First-principles data

r2SCAN+rVV10 predicts that the band of the antisymmetric N-H stretch of weakly hydrogen-bonded NH2 bonded to Al and Hf (one mode per cell) at the reacting site after the step N-H* + Hf(NMe2)4 → N-Hf(NMe2)3* + HNMe2 on (10-10) surface of AlN with one NH2 group bonded to each outermost aluminum and one hydrogen atom to each outermost nitrogen (0.9 nm² per periodic cell) (remark: noisy force constants; the product may have lower forms) has an axial component of the bond's Cartesian interatomic force constant of 38.3 eV/Å².